transition-state theory on ωB97M-V//r2SCAN+rVV10 gives Mo(CO)6 adsorbed on a full inhibitor layer of HCOOH (bound by HCOOH + OH* → CHO2* + H2O; 4.5 per nm²) on amorphous Al$_2$O$_3$ with 7.2×10¹⁴ OH/cm² (1.11 nm² cell, gas at 10 Pa) (remark: not checked against measurements; one patch of a glass that a learned potential made; the slab has a lower form; with estimated vibrations) a log10(equilibrium coverage) of the molecularly adsorbed species at 250 °C, as a fraction of sites and with reactions neglected of -7.1.